Computed values

r2SCAN+rVV10 run on polar o-HfO2 with 6.25% of the cations replaced by Sc and 1.56% of the O sites left vacant as compensation, film orientation (001), biaxial strain -1%, one Hf30Sc2O63 SQS, switching path: uniform, polar ↔ spacer layer swap finished: average volume per cation in the transition-state structure = 32.65 Å³, calculated band-gap energy (at the transition state) = 4.51 eV
r2SCAN+rVV10 run on polar o-HfO2 with 6.25% of the cations replaced by Sr and 3.12% of the O sites left vacant as compensation, epitaxially strained to the (111) plane of the polar phase at +2% biaxial strain, in its own lowest-energy orientation, single Hf30Sr2O62 SQS (remark: the best-oriented polar phase is strongly distorted) finished: unit-cell volume per cation site = 34.14 Å³, mean biaxial stress (tension positive) = 3.5 GPa
r2SCAN+rVV10 run on O-deficient orthorhombic Pca2_1 ZrO2 with uncompensated vacancies on 1.56% of the O sites, (001) orientation, -2% equibiaxial strain, Zr32O63 simulation cell, homogeneous switching through the tetragonal (T) phase finished: average volume per cation in the transition-state structure = 33.03 Å³, calculated band-gap energy (at the transition state) = 1.61 eV
r2SCAN+rVV10 run on polar Pca21 ZrO2 containing 6.25 Al atoms per 100 cation sites and 1.56 compensating vacancies per 100 O sites (dopants successively filling adjacent cation sheets normal to [001]), Zr30Al2O63 cell at zero stress, coherent polarization reversal in which polar layers become spacers and vice versa finished: average volume per cation in the transition-state structure = 33.78 Å³, calculated band-gap energy (at the transition state) = 4.31 eV
r2SCAN+rVV10 run on B1-phase AlN with Sr occupying 8.33% and Si occupying 8.33% of cation sites, no applied stress, one SQS realization with cell contents Al40Sr4Si4N48 finished: unit-cell volume per cation site = 18.30 Å³
r2SCAN+rVV10 run on zinc blende AlN with Li on 12.5% of the cation sites and V on 12.5% of the cation sites, stress-free, one quasi-random Al36Li6V6N48 cell finished: unit-cell volume per cation site = 21.19 Å³
r2SCAN+rVV10 run on zinc-blende-type GaN alloyed with Sr and Hf at cation fractions of 4.17% and 4.17%, respectively, no applied stress, one SQS realization with cell contents Ga44Sr2Hf2N48 finished: unit-cell volume per cation site = 23.54 Å³
r2SCAN+rVV10 run on antipolar orthorhombic (Pbca) HfO2 co-doped with 6.25 cat.% La and 6.25 cat.% Nb, epitaxially strained to the (001) plane of the polar phase at 0% biaxial strain, in its own lowest-energy orientation, single Hf28La2Nb2O64 SQS finished: unit-cell volume per cation site = 33.46 Å³, mean biaxial stress (tension positive) = -0.3 GPa
r2SCAN+rVV10 run on zinc-doped ZrO2, monoclinic P21/c polymorph, 3.12% cation-site substitution, 1.56% of O sites vacant as compensation, epitaxially strained to the (001) plane of the polar phase at +2% biaxial strain, in its own lowest-energy orientation, single Zr31ZnO63 SQS finished: unit-cell volume per cation site = 35.19 Å³, mean biaxial stress (tension positive) = 0.1 GPa
r2SCAN+rVV10 run on GaN in the flat-layer P6_3/mmc-type hexagonal structure (planarity imposed), 16.7% of cation sites occupied by In, epitaxially strained to the (0001) plane of the wurtzite phase at -2% biaxial strain, single Ga40In8N48 SQS finished: unit-cell volume per cation site = 24.47 Å³, unit-cell c/a ratio = 1.772, mean biaxial stress (tension positive) = -19.9 GPa
r2SCAN+rVV10 run on Mg/Mo co-doped orthorhombic Pbcn HfO2 with 6.25% Mg and 6.25% Mo on the cation sites, no applied stress, one SQS realization with cell contents Hf28Mg2Mo2O64 finished: unit-cell volume per cation site = 36.05 Å³
r2SCAN+rVV10 run on polar orthorhombic (Pca21) Hf0.5Zr0.5O2 with La on 6.25% of the cation sites, Ce on 3.12% of the cation sites and compensating vacancies on 1.56% of the O sites, stress-free, one quasi-random Zr15Hf14La2CeO63 cell, uniform polarization reversal with the polar and spacer layers swapping roles finished: average volume per cation in the transition-state structure = 34.48 Å³, calculated band-gap energy (at the transition state) = 2.54 eV
r2SCAN+rVV10 run on Si-doped wurtzite Al0.75Sc0.25N with Si on 6.25% of cation sites and charge-compensating vacancies on 2.08% of cation sites, (0001) film, 0% biaxial strain, Al32Sc12Si3N48 SQS cell, homogeneous polarization switching via the h-BN-like structure finished: average volume per cation in the transition-state structure = 20.09 Å³, axial ratio c/a at the transition state = 1.400, calculated band-gap energy (at the transition state) = 2.24 eV
r2SCAN+rVV10 run on polar o-HfO2 with 6.25% of the cations replaced by Y and 1.56% of the O sites left vacant as compensation, (111) film, -1% biaxial strain, Hf30Y2O63 SQS cell, homogeneous polarization switching via the tetragonal phase finished: average volume per cation in the transition-state structure = 33.22 Å³, calculated band-gap energy (at the transition state) = 4.30 eV
r2SCAN+rVV10 run on In-doped wurtzite Zn0.67Mg0.33O with In on 4.17% of cation sites and charge-compensating vacancies on 2.08% of cation sites, zero stress, single Zn29Mg16In2O48 SQS, lowest-energy unconstrained switching path found, 48 f.u. reversed finished: average volume per cation in the transition-state structure = 22.90 Å³, axial ratio c/a at the transition state = 1.355, calculated band-gap energy (at the transition state) = 1.92 eV
r2SCAN+rVV10 run on La,Nb-codoped polar orthorhombic ZrO2 (Pca2₁) with 6.25% La and 6.25% Nb on the cation sites, film orientation (001), biaxial strain 0%, one Zr28La2Nb2O64 SQS, switching path: uniform, polar ↔ spacer layer swap finished: average volume per cation in the transition-state structure = 34.55 Å³, calculated band-gap energy (at the transition state) = 3.74 eV